Calculated properties

Sr<sub>3</sub>Al<sub>2</sub>P<sub>4</sub> [C2/c], P monovacancy (V<sub>P</sub>), 8f position, fractional coordinates 0.16, 0.08, 0.58, synthesis conditions most favouring the defect by r2SCAN with HSE06 band edges -> defect formation enthalpy with the Fermi energy at midgap 1.29 eV